Simulation summary

* Zn$_{2}$GeS$_{4}$ (I-42m): r2SCAN meta-GGA one-dimensional rms displacement of Zn atoms at 0 K 0.048 Å, one-dimensional rms displacement of Ge atoms at 0 K 0.041 Å, one-dimensional rms displacement of S atoms at 0 K 0.052 Å
* MnCo$_{5}$Ga$_{4}$ (P4/mmm): r2SCAN meta-GGA one-dimensional rms displacement of Mn atoms at 0 K 0.038 Å, one-dimensional rms displacement of Co atoms at 0 K 0.040 Å, one-dimensional rms displacement of Ga atoms at 0 K 0.038 Å
* SrRh$_{2}$B$_{2}$ (Fddd): r2SCAN meta-GGA one-dimensional rms displacement of Sr atoms at 0 K 0.041 Å, one-dimensional rms displacement of Rh atoms at 0 K 0.032 Å, one-dimensional rms displacement of B atoms at 0 K 0.061 Å
* ZrTa(PO4)3 (R3c): r2SCAN meta-GGA one-dimensional rms displacement of Zr atoms at 0 K 0.033 Å, one-dimensional rms displacement of Ta atoms at 0 K 0.027 Å, one-dimensional rms displacement of P atoms at 0 K 0.040 Å, one-dimensional rms displacement of O atoms at 0 K 0.063 Å
* Cu$_{2}$Al$_{2}$TeS$_{3}$ (C2): r2SCAN meta-GGA one-dimensional rms displacement of Cu atoms at 0 K 0.053 Å, one-dimensional rms displacement of Al atoms at 0 K 0.052 Å, one-dimensional rms displacement of Te atoms at 0 K 0.037 Å, one-dimensional rms displacement of S atoms at 0 K 0.050 Å
* MgHfN2 (I41/amd): r2SCAN meta-GGA one-dimensional rms displacement of Mg atoms at 0 K 0.050 Å, one-dimensional rms displacement of Hf atoms at 0 K 0.027 Å, one-dimensional rms displacement of N atoms at 0 K 0.051 Å
* BaMg$_{2}$BiSb (P3m1): r²SCAN+rVV10 one-dimensional rms displacement of Ba atoms at 0 K 0.041 Å, one-dimensional rms displacement of Mg atoms at 0 K 0.062 Å, one-dimensional rms displacement of Bi atoms at 0 K 0.036 Å, one-dimensional rms displacement of Sb atoms at 0 K 0.040 Å
* MnAlO(PO4) (P21/c): r²SCAN+U one-dimensional rms displacement of Mn atoms at 0 K 0.045 Å, one-dimensional rms displacement of Al atoms at 0 K 0.044 Å, one-dimensional rms displacement of P atoms at 0 K 0.041 Å, one-dimensional rms displacement of O atoms at 0 K 0.059 Å
* YRhTeO$_{6}$ (P-31c): r2SCAN meta-GGA one-dimensional rms displacement of Y atoms at 0 K 0.036 Å, one-dimensional rms displacement of Rh atoms at 0 K 0.029 Å, one-dimensional rms displacement of Te atoms at 0 K 0.028 Å, one-dimensional rms displacement of O atoms at 0 K 0.053 Å
* Sm$_{3}$ReO$_{7}$ (Amm2): r2SCAN meta-GGA one-dimensional rms displacement of Sm atoms at 0 K 0.032 Å, one-dimensional rms displacement of Re atoms at 0 K 0.026 Å, one-dimensional rms displacement of O atoms at 0 K 0.058 Å
* Ni$_{2}$PdTiO$_{6}$ (R3): r²SCAN+U one-dimensional rms displacement of Ni atoms at 0 K 0.038 Å, one-dimensional rms displacement of Pd atoms at 0 K 0.028 Å, one-dimensional rms displacement of Ti atoms at 0 K 0.039 Å, one-dimensional rms displacement of O atoms at 0 K 0.052 Å
* FeSbO4 (Cmmm): r²SCAN+U one-dimensional rms displacement of Fe atoms at 0 K 0.038 Å, one-dimensional rms displacement of Sb atoms at 0 K 0.028 Å, one-dimensional rms displacement of O atoms at 0 K 0.053 Å